Computed values

According to r²SCAN, Mg2ScZn (space group I4/mmm, no. 139) has a formation energy of -0.20 eV per atom.
At the vdW-DF3-opt2 level, As2GeNi5 (001) (space group Immm, no. 71) (16.8 Å thick layer) (remark: doubtful: it includes the strain energy of another functional's geometry) shows a surface energy per unit area of 1.20 J/m².
According to r2SCAN+rVV10, Ca2HgI4 (space group R-3m, no. 166) has a V/N of 40.4 Å3/atom.
At the r2SCAN+SOC level, BiF6Rb (11-20) (space group R-3, no. 148) (11.7 Å thick layer) shows a surface energy per unit area of 0.12 J/m².
At the GGA-PBEsol level, Mg_{Pt} in BPt2 (space group P63/mmc, no. 194) (site fraction 1/16) shows an average DOS within approximately ±0.4 eV of the Fermi level of 0.424 states/eV per atom.
According to HSE, As_{S} (next to 1 Mo and 2 Nb) in a sheet of MoNbS2Se2 (site fraction 1/12) has an average DOS within approximately ±0.4 eV of the Fermi level of 0.307 states/eV per atom.
According to LDA, Mn substituting for Si in Ir2Si (space group Pnma) (1 in 8) (remark: doubtful: it includes the strain energy of another functional's geometry) has a substitution energy E_sub of 1.76 eV.
At the GGA-PBEsol level, Bi3In4LaO12 (space group Pm, no. 6) shows an energy of mixing ΔE_mix (reference states: BiInO3 and LaInO3, both in space group Pnma) of 1.577 meV per atom.
According to PET-OMat-S (machine-learned potential), Nb3WMo2 (space group Cm) has a GH of 67.10 GPa, an aggregate Young's modulus Y (VRH) of 182.5 GPa, a polycrystalline Poisson's ratio ν (Hill average) of 0.360, a polycrystalline longitudinal sound velocity of 5.360 km s⁻¹, a speed of sound (shear waves, polycrystal) of 2.510 km s⁻¹ and a ΘD (elastic) of 327.1 K.
According to HSE, Ag3In8Zn (space group Pm-3m, no. 221) has an average DOS within approximately ±0.4 eV of the Fermi level of 0.344 states/eV per atom.
At the r2SCAN+D3(BJ)-ATM level, Si_{N} (site 1 of 4) in ordered Hf0.5Ti2.5N2O3 (space group Cm, no. 8) (site fraction 1/12) shows a M_tot per cell of 1 Bohr magnetons and a highest spin magnetic moment among all atomic sites of 0.282 Bohr magnetons.
According to mBEEF, Cu5GaHg2 (space group Fmmm, no. 69) has an average DOS within approximately ±0.4 eV of the Fermi level of 0.233 states/eV per atom.
At the HISS level, CaInLaZn (110) (space group F-43m, no. 216) (8.0 Å thick layer) shows a calculated band gap of 0.00 eV.
According to N12, Ca2O4Pd (space group Fd-3m, no. 227) has a formation energy of -1.39 eV per atom.
At the PET-OMat-S (machine-learned potential) level, HfTa4C5 (space group I4/mmm) shows a lowest zone-center optical phonon frequency (negative if imaginary) of 90.47 cm⁻¹.
At the rVV10 level, ordered Zr0.75Ti0.25Te3 (space group Cm, no. 8) shows a V/N of 30.1 Å3/atom.
At the MACE-MPA-0 (machine-learned potential) level, Ag2Ca4Ga (space group R-3m, no. 166) shows a lowest zone-center optical phonon frequency (negative if imaginary) of 56.75 cm⁻¹.
According to rev-vdW-DF2, Pd4Rh (10-11) (space group R-3m, no. 166) (7.1 Å thick layer) has a work function φ of 5.08 eV.
At the TM level, neutral Va_{Y} in Sb2Sc2YZr (space group I4mm, no. 107) (30-atom supercell) shows an average DOS within approximately ±0.4 eV of the Fermi level of 1.082 states/eV per atom.
According to HSE, ordered PbSnSe0.75Te1.25 (space group Cm, no. 8) has a formation energy of -0.41 eV per atom.
According to HSE, a sheet of HfSe2 has an ionisation energy of 6.16 eV.
At the HSE level, Tl_{Al} in Al3As6GaIn2 (space group P31m, no. 157) (site fraction 1/9) shows a calculated max. energy gap near EF of 1.530 eV and a calculated HOMO-LUMO energy gap ΔEHL of 1.530 eV.
According to N12, Ba substituting for Sr (site 2 of 2) in Sr3ScTa2O9 (space group P-3m1) (1 in 6) has an average DOS within approximately ±0.4 eV of the Fermi level of 0.194 states/eV per atom.
According to GGA-PBEsol, the (100) surface of Cr2As (space group P4/nmm) (7.0 Å film) has a surface energy per unit area of 2.03 J/m².
According to MACE-MPA-0 (machine-learned potential), MnTaTi2 (space group P4/mmm, no. 123) has a lowest zone-center optical phonon frequency (negative if imaginary) of 112.1 cm⁻¹.
At the HSE06+SOC level, neutral Va_{Sc} in Cr2O8RbSc (space group C2/m, no. 12) (48-atom supercell) shows a maximum magnitude of the site-projected orbital moment of 0.001 Bohr magnetons.
According to HSE, ordered Hf0.25Zr0.5Ti0.25O2 (space group C222, no. 21) has a unit cell dimension a of 5.554 Å, a b lattice parameter of 10.41 Å, a lattice constant c of 5.561 Å, a calculated density of 5.546 g/cm³, an average nearest-neighbor distance ⟨dNN⟩ of 2.005 Å and an average distance d_avg from O to the 3 nearest atoms of 2.053 Å.
According to HSE, AgPdZr (11-20) (space group P63/mmc, no. 194) (4.7 Å thick layer) has an average DOS within approximately ±0.2 eV of the Fermi level of 0.657 states/eV per atom.
At the GGA-PBEsol level, neutral Zn_{Pd} in PdSr2Zn (space group R3m, no. 160) (28-atom host supercell, chemical potentials taken from the elemental phases) shows a ΔEf of 1.06 eV.
At the MACE-MPA-0 (machine-learned potential) level, Pb2Ta15O32 (space group R-3) (remark: doubtful: the cell is unstable against strain in DFT) shows a GH of 24.74 GPa, an aggregate Young's modulus Y (VRH) of 69.45 GPa, a stiffness matrix element C11 of 203.6 GPa, a stiffness matrix element C12 of 65.11 GPa, a stiffness matrix element C13 of 88.52 GPa and a stiffness matrix element C33 of 189.0 GPa.
At the r²SCAN level, a neutral Se vacancy (site 4 of 6) in TaWMoSe6 (space group Cm) (27-atom cell) shows an average DOS within approximately ±0.4 eV of the Fermi level of 0.366 states/eV per atom.
At the r²SCAN level, MgO8Ta2Zr (space group P2, no. 3) shows a unit cell dimension a of 4.803 Å, a b lattice parameter of 5.701 Å and a lattice constant c of 5.097 Å.